Computed values

(11-20) HfBe₂ surface (P6/mmm), 5.6 Å thick
functional: DFT-r2SCAN
density of states within about 0.2 eV of the Fermi energy: 0.803 states/eV per atom

Sc2NiIn (P4/mmm)
functional: DFT (LDA)
density of states within about 0.2 eV of the Fermi energy: 0.699 states/eV per atom
average electron speed at the Fermi level: 3.894 10⁵ m/s

NbTaTi₂C₄ (P4mm)
functional: DFT-r2SCAN
density of states within about 0.2 eV of the Fermi energy: 0.247 states/eV per atom

In₃HfSc₂ (P4/mmm)
functional: rev-vdW-DF2
density of states within about 0.2 eV of the Fermi energy: 0.973 states/eV per atom

(100) Mo₂V₇ surface (C2/m), 4.5 Å thick
functional: r2SCAN+D3(BJ)-ATM
density of states within about 0.2 eV of the Fermi energy: 1.023 states/eV per atom

AuLaAs (P3m1)
functional: DFT-r2SCAN
density of states within about 0.2 eV of the Fermi energy: 0.609 states/eV per atom
average electron speed at the Fermi level: 3.837 10⁵ m/s

WHg2TlF6 (Immm), (001) surface, 9.7 Å film
functional: DFT-HSE06
density of states within about 0.2 eV of the Fermi energy: 0.542 states/eV per atom

Ta3Mo (P4/nmm), (001) surface, 13.0 Å film
functional: HSE12s
density of states within about 0.2 eV of the Fermi energy: 0.661 states/eV per atom